First-principles data

| Compound | Space group | Functional | Result |
|---|---|---|---|
| URuGa | P-62m | r2SCAN | U 6d electron count per atom (filled states) 2.8; normalized first moment of the occupied U 6d projected density of states about E_F -2.69 eV; U 5f electron count per atom (filled states) 2.8; normalized first moment of the occupied U 5f projected density of states about E_F -0.89 eV; Ru 4d electron count per atom (filled states) 7.2; normalized first moment of the occupied Ru 4d projected density of states about E_F -2.41 eV |
| PbMgS2 | R-3m | r2SCAN shifted to the HSE06 gap | computed absorption onset energy minus bandgap 1.34 eV; direct optical absorption onset E_onset at 10 μm⁻¹ 3.16 eV; coefficient of direct absorption for 589 nm light 0.33 per μm; ideal PCE at 0.5 μm absorber thickness (direct transitions only) 7.2 % |
| Ti3Se4 | C2/m | r2SCAN | crystallographic density D_x 5.41 g cm⁻³ |
| Ba3Ni2Zn4 | C2/m | r2SCAN | color coordinate L* 80; color coordinate a* 1; CIE b* 2; chroma (C*_ab) 3 |